compound & space group & system & method & ΔE_rxn for hydrolytic decomposition yielding CH4 [eV per H₂O] \\
\hline
Ca2YC6 & C2/m & anion: C & DFT (r2SCAN) & -3.57 \\